Sr17Ta10S42 [P1]; r2SCAN+rVV10; tantalum 5d occupation number per atom 3.6; sulfur 3p occupation number per atom 4.9; centre of gravity of the occupied S 3p states with respect to the top of the valence band -1.94 eV
UTe4Cl6 [C2/m]; r2SCAN+rVV10; uranium 6d occupation number per atom 2.2; uranium 5f occupation number per atom 2.8; occupied U 5f band centre relative to EF -1.14 eV; tellurium 5s occupation number per atom 1.9; occupied Te 5s band centre relative to EF -11.48 eV; tellurium 5p occupation number per atom 3.7
KIBrF [R3m]; r2SCAN+rVV10; potassium 3p occupation number per atom 6.0; centre of gravity of the occupied K 3p states with respect to the top of the valence band -12.38 eV; iodine 5p occupation number per atom 4.6; centre of gravity of the occupied I 5p states with respect to the top of the valence band -1.59 eV; bromine 4p occupation number per atom 5.4; centre of gravity of the occupied Br 4p states with respect to the top of the valence band -2.06 eV
rhombohedral B13N2; r2SCAN; boron 2p occupation number per atom 1.8; occupied B 2p band centre relative to EF -6.75 eV; nitrogen 2p occupation number per atom 3.3; occupied N 2p band centre relative to EF -9.59 eV
InSnBr3 [R-3]; r2SCAN+rVV10; bromine 4p occupation number per atom 5.3; centre of gravity of the occupied Br 4p states with respect to the top of the valence band -2.52 eV
FrRbSnO3 [C2/c]; r2SCAN; oxygen 2p occupation number per atom 5.1; centre of gravity of the occupied O 2p states with respect to the top of the valence band -1.57 eV
Mg2Pt4Si3 [Cmce]; r2SCAN; platinum 5d occupation number per atom 9.1; occupied Pt 5d band centre relative to EF -4.46 eV; silicon 3p occupation number per atom 3.0; occupied Si 3p band centre relative to EF -4.89 eV
C12H18N8O6 [P-1]; r2SCAN+rVV10; nitrogen 2p occupation number per atom 3.1; centre of gravity of the occupied N 2p states with respect to the top of the valence band -5.48 eV
AsTe5 [Cmmm]; r2SCAN+rVV10; arsenic 4s occupation number per atom 1.9; occupied As 4s band centre relative to EF -10.62 eV; arsenic 4p occupation number per atom 3.1; occupied As 4p band centre relative to EF -3.72 eV; tellurium 5s occupation number per atom 1.9; occupied Te 5s band centre relative to EF -11.42 eV
TaCoB4 [P6/mmm]; r2SCAN; tantalum 5d occupation number per atom 3.9; occupied Ta 5d band centre relative to EF -5.31 eV; cobalt 3d occupation number per atom 7.9; occupied Co 3d band centre relative to EF -2.55 eV; boron 2p occupation number per atom 2.6; occupied B 2p band centre relative to EF -6.73 eV
Rb2NbTe2S [P-1]; r2SCAN+rVV10; tellurium 5p occupation number per atom 4.8; centre of gravity of the occupied Te 5p states with respect to the top of the valence band -1.65 eV; sulfur 3p occupation number per atom 4.6; centre of gravity of the occupied S 3p states with respect to the top of the valence band -3.36 eV
TlBa2BiO6 [C2/m]; r2SCAN; bismuth 6s occupation number per atom 1.0; centre of gravity of the occupied Bi 6s states with respect to the top of the valence band -8.54 eV; bismuth 6p occupation number per atom 1.2; centre of gravity of the occupied Bi 6p states with respect to the top of the valence band -3.68 eV; oxygen 2p occupation number per atom 5.1; centre of gravity of the occupied O 2p states with respect to the top of the valence band -1.51 eV
Ba2SrPd9 [R-3m]; r2SCAN; barium 5p occupation number per atom 5.9; occupied Ba 5p band centre relative to EF -13.22 eV; palladium 4d occupation number per atom 9.5; occupied Pd 4d band centre relative to EF -2.31 eV
Ca2BiTaO6 [Cmc21]; r2SCAN; oxygen 2p occupation number per atom 5.1; centre of gravity of the occupied O 2p states with respect to the top of the valence band -2.39 eV
RhIr3 [I4/mmm]; r2SCAN; rhodium 4d occupation number per atom 8.1; occupied Rh 4d band centre relative to EF -3.49 eV; iridium 5d occupation number per atom 7.8; occupied Ir 5d band centre relative to EF -3.87 eV
PbO [Pnma]; r2SCAN+rVV10; lead 6s occupation number per atom 1.7; centre of gravity of the occupied Pb 6s states with respect to the top of the valence band -5.99 eV; lead 6p occupation number per atom 1.2; centre of gravity of the occupied Pb 6p states with respect to the top of the valence band -2.64 eV; oxygen 2p occupation number per atom 4.9; centre of gravity of the occupied O 2p states with respect to the top of the valence band -2.28 eV
Hf3RhGe3 [C2/m]; r2SCAN; hafnium 5d occupation number per atom 3.1; occupied Hf 5d band centre relative to EF -2.63 eV; rhodium 4d occupation number per atom 8.4; occupied Rh 4d band centre relative to EF -3.24 eV; germanium 4s occupation number per atom 1.3; occupied Ge 4s band centre relative to EF -9.78 eV
Lu15YO24 [C2]; r2SCAN; oxygen 2p occupation number per atom 4.9; centre of gravity of the occupied O 2p states with respect to the top of the valence band -2.07 eV
Zr2Pt3CuSi4 [P-4m2]; r2SCAN; zirconium 4d occupation number per atom 3.1; occupied Zr 4d band centre relative to EF -2.67 eV; platinum 5d occupation number per atom 8.9; occupied Pt 5d band centre relative to EF -4.97 eV; copper 3d occupation number per atom 9.7; occupied Cu 3d band centre relative to EF -3.82 eV
Y3Ag3SnSe8 [R-3m]; r2SCAN+rVV10; selenium 4p occupation number per atom 4.7; occupied Se 4p band centre relative to EF -2.51 eV
Ac3NpN4 [Pmn21]; r2SCAN; neptunium 5f occupation number per atom 4.0; occupied Np 5f band centre relative to EF -0.61 eV; nitrogen 2p occupation number per atom 3.8; occupied N 2p band centre relative to EF -2.86 eV
K4IO6 [R-3c]; r2SCAN; potassium 3p occupation number per atom 6.0; occupied K 3p band centre relative to EF -11.97 eV; iodine 5p occupation number per atom 1.4; occupied I 5p band centre relative to EF -5.48 eV; oxygen 2p occupation number per atom 5.0; occupied O 2p band centre relative to EF -1.86 eV
AuAlS2 [Pccm]; r2SCAN+rVV10; gold 5d occupation number per atom 9.6; centre of gravity of the occupied Au 5d states with respect to the top of the valence band -3.65 eV; aluminum 3p occupation number per atom 1.6; sulfur 3p occupation number per atom 4.7; centre of gravity of the occupied S 3p states with respect to the top of the valence band -4.08 eV
Hf2Nb2Ru [I4/mmm]; r2SCAN; hafnium 5d occupation number per atom 2.9; occupied Hf 5d band centre relative to EF -2.08 eV; niobium 4d occupation number per atom 4.3; occupied Nb 4d band centre relative to EF -1.56 eV; ruthenium 4d occupation number per atom 7.4; occupied Ru 4d band centre relative to EF -2.50 eV
Zr2Ni2Bi [P4/mbm]; r2SCAN; zirconium 4d occupation number per atom 3.1; occupied Zr 4d band centre relative to EF -2.42 eV; nickel 3d occupation number per atom 8.9; occupied Ni 3d band centre relative to EF -2.16 eV; bismuth 6s occupation number per atom 1.6; occupied Bi 6s band centre relative to EF -12.08 eV
Zr4GaC2 [Cmcm]; r2SCAN; zirconium 4d occupation number per atom 2.9; occupied Zr 4d band centre relative to EF -2.23 eV; gallium 4s occupation number per atom 1.2; occupied Ga 4s band centre relative to EF -6.53 eV; gallium 4p occupation number per atom 2.5; occupied Ga 4p band centre relative to EF -1.90 eV
Co7Ga3 [C2/m]; r2SCAN; cobalt 3d occupation number per atom 7.8; occupied Co 3d band centre relative to EF -2.68 eV; gallium 4s occupation number per atom 1.2; occupied Ga 4s band centre relative to EF -7.82 eV; gallium 4p occupation number per atom 2.6; occupied Ga 4p band centre relative to EF -4.39 eV
Cs2IrCl2F4 [I4/mmm]; r2SCAN+rVV10; cesium 5p occupation number per atom 6.0; centre of gravity of the occupied Cs 5p states with respect to the top of the valence band -6.95 eV; iridium 5d occupation number per atom 6.6; centre of gravity of the occupied Ir 5d states with respect to the top of the valence band -3.32 eV; chlorine 3p occupation number per atom 5.5; centre of gravity of the occupied Cl 3p states with respect to the top of the valence band -2.41 eV
C13H14BrCuN3O6 [P-1]; r2SCAN+rVV10; carbon 2p occupation number per atom 2.7; centre of gravity of the occupied C 2p states with respect to the top of the valence band -5.47 eV; oxygen 2p occupation number per atom 4.7; centre of gravity of the occupied O 2p states with respect to the top of the valence band -4.24 eV; bromine 4p occupation number per atom 5.0; centre of gravity of the occupied Br 4p states with respect to the top of the valence band -2.68 eV
AcZnSbO5 [C2/c]; r2SCAN; antimony 5s occupation number per atom 0.7; centre of gravity of the occupied Sb 5s states with respect to the top of the valence band -7.86 eV; antimony 5p occupation number per atom 1.0; centre of gravity of the occupied Sb 5p states with respect to the top of the valence band -4.48 eV; oxygen 2p occupation number per atom 5.0; centre of gravity of the occupied O 2p states with respect to the top of the valence band -2.08 eV
La12Ni6Ga [Im-3]; r2SCAN; gallium 4s occupation number per atom 1.3; occupied Ga 4s band centre relative to EF -5.82 eV; gallium 4p occupation number per atom 2.2; occupied Ga 4p band centre relative to EF -1.21 eV
K2CeYSe4 [P2/m]; r2SCAN+rVV10; selenium 4p occupation number per atom 4.9; centre of gravity of the occupied Se 4p states with respect to the top of the valence band -2.83 eV